{"formula": "Cu16 Ga4 Gd1 Sc3", "sg": "P-43m", "xc": "PBEsol", "average DOS within approximately ±0.4 eV of the Fermi level [states/eV per atom]": 0.244, "spin polarisation near the Fermi level [%]": -1.14, "highest spin moment of any atom [Bohr magnetons]": 6.789}